Calculated properties

With r2SCAN+rVV10, we obtain for SmRb$_3$P$_2$S$_8$ (#4) a formation energy per atom of -1.3 eV/atom.
With r2SCAN+D4, we obtain for Mo$_7$TiS$_{16}$ (#8) a mass density of 4.72 g/cm^3 and a formation energy ΔE$_{cp}$ relative to the most competing phases of 45 meV/atom.
Calculations on interstitial Na in MgCdO2 (R-3m) with r2SCAN (remark: with one Mg atom pushed out of its site) yield a volume change on inserting one Na atom of 27.7 Å3.
Calculations on the (102) surface of Fe2CoPt4Cu (P4mm) with r2SCAN yield a surface energy γ of 2.0 J/m2.
With r2SCAN, we obtain for G-phase Co$_{16}$Ta$_6$Si$_7$ a shear modulus of 141 GPa and a modulus of elasticity in tension of 356 GPa.
With r2SCAN+U, we obtain for RhIn$_7$Cu$_{16}$O$_{32}$ (#5) a maximum local magnetic moment of 0.63 μB, a saturation magnetization of 0.00 T and a ferromagnetic stabilization energy relative to the lowest competing magnetic order of -8 meV per magnetic atom.
Calculations on the (131) surface of Ni$_5$O$_6$ (#12) with r2SCAN yield a surface energy γ of 1.1 J/m2.
Calculations on a MnMoB₂(001) slab (Pmmn, orthorhombic) (spin-paired calculation) with r2SCAN yield a vacuum work function of 4.5 eV.
Calculations on CaLiP (#62) with r2SCAN, over all directions yield an electron effective mass m* of 0.57 m₀.
Calculations on 2H-vanadium ditelluride with r2SCAN+rVV10 yield a net magnetic moment μ of 0.0 μB per atom.
With r2SCAN+D4, we obtain for the (011) surface of silicon monotelluride (#62) an ionisation energy of 4.6 eV.
With r2SCAN+rVV10, we obtain for the (100) surface of AlInCdS$_4$ (#82) a surface energy γ of 0.7 J/m2.
With r2SCAN, we obtain for the (110) surface of D03-ordered triiron aluminide an oxygen adsorption energy calculated with the r²SCAN functional of -1.178 eV.
Calculations on NiSbTe (#198) with r2SCAN yield a volume per atom of 21 Å^3/atom.
Calculations on Nb$_6$Sr$_{14}$O$_{29}$ (#1) (non-spin-polarized) with HSE06 yield a formation energy per atom of -3.0 eV/atom.
Calculations on SnAuHgCuTe₃S (Cm, no. 8) with HSE06 yield a calculated bandgap energy of 0.4 eV.
With r2SCAN, we obtain for the (11-22) surface of Hf5Ge3 (P63/mcm) a surface energy γ of 1.9 J/m2.
Calculations on the (150) surface of Ta$_3$SiC (#63) with r2SCAN yield a surface energy γ of 2.4 J/m2.
With r2SCAN, we obtain for Lu$_4$Sr$_3$O$_9$ (#146) a volume per atom of 15 Å^3/atom.
Calculations on SnSi$_{23}$Se$_{48}$ (#5) with HSE06 yield a calculated bandgap energy of 2.3 eV.
Calculations on weberite-type TaLa$_3$O$_7$ (#63) with B3LYP yield a net magnetic moment μ of 0.0 μB per atom.
With r2SCAN, we obtain for V$_2$Zr$_2$C$_3$ (#12) an elongation of the Wulff shape of 1.09, a Wulff shape flatness of 1.02, a proportion of the equilibrium particle surface occupied by the dominant facet type of 61 %, an area-weighted mean surface energy from the Wulff construction of 2.18 J/m2, a 5 nm particle formation energy of -0.575 eV/atom and a Wadell sphericity of the Wulff polyhedron of 0.85.
Calculations on niobium-germanium (#86) with r2SCAN yield an average energy of a set of vacancies of 2.56 eV.
With r2SCAN, we obtain for the (001) surface of Sn$_5$Co$_2$La$_4$ (#38) (remark: on the La side of (001), O next to La, H to La and Sn) a ΔE‡_diss(H$_2$O*, r²SCAN) of 0.49 eV and a transition-state (TS) energy for H$_2$O splitting at the r2SCAN level of -0.205 eV.
Calculations on the (130) surface of ZnBe4Te5 (I-4) with r2SCAN+rVV10 yield a surface energy γ of 0.7 J/m2.
Calculations on Rb$_4$OBr$_2$ (#139) with r2SCAN+rVV10 yield a bulk modulus of 17 GPa.
With the RPA on formation and cohesion (on r2SCAN's orbitals), we obtain for tetragonal diplatinum silicide a RPA formation energy of -0.66 eV/atom and an atomisation energy per atom within the random phase approximation (RPA) of 5.87 eV/atom. Experimentally, Pt2Si (I4/mmm) has a formation enthalpy of -213 kJ/mol (298 K).
With r2SCAN, we obtain for AlNbTi$_2$B$_8$ (#191) a shear modulus of 193 GPa and a modulus of elasticity in tension of 459 GPa.
Calculations on Ni$_3$La$_3$Si$_7$ (#38) with r2SCAN yield a volume per atom of 18 Å^3/atom.
Calculations on Al$_3$InAs$_4$ (#215) with r2SCAN+rVV10 yield a formation energy per atom of -0.5 eV/atom.
With derived from HSE06+D3, and from the study of doping limits (r2SCAN, against HSE06's band edges), we obtain for HgBeTe₂ (#122) a Fermi energy range ΔE$_F$ between the two doping limits of 1.72 eV.
With r2SCAN, we obtain for ZrSi2O6 (C2/c) a bulk modulus of 87 GPa.